Computed values

ordered InAs0.25Sb0.75 (Pm), v_Sb[0] defect (site 3 of 3), 32-site supercell by HSE06 => computed maximum gap around the Fermi energy 0.383 eV, computed energy of the lowest unoccupied state relative to the highest occupied state 0.000 eV
Co2Pt, (110)-oriented slab, approximately 7 Å thick, {100} in cubic notation, with iron replacing the outermost cobalt by PBEsol+DMFT => computed band gap Eg 0.00 eV
Al3Mn2Ni (P4/mmm), (110) surface, 3.9 Å slab by SevenNet-0 (machine-learned potential) => E_surf 1.76 J/m^2
FeNi2Pt2Si2 (C2/m) by r2SCAN+rVV10 (remark: doubtful: it includes the strain energy of another functional's geometry) => formation energy per atom -0.44 eV/atom